(112̄0)-oriented ordered LiTa₀.₅Nb₀.₅O₃ surface (space group No. 148), 7.7 Å film; HSE06@PBE; VBM depth below vacuum: 8.10 eV
SSeW, two-dimensional (2D) nanosheet; DFT-PBE (remark: doubtful); VBM depth below vacuum: 5.78 eV
(101̄0)-oriented magnesium telluride surface (space group No. 186), 4.0 Å film; PBE0@PBE; VBM depth below vacuum: 6.71 eV
SbScSeTe₂ (space group No. 8), two-dimensional (2D) nanosheet, 1 layer; PBE+D3(BJ); VBM depth below vacuum: 4.74 eV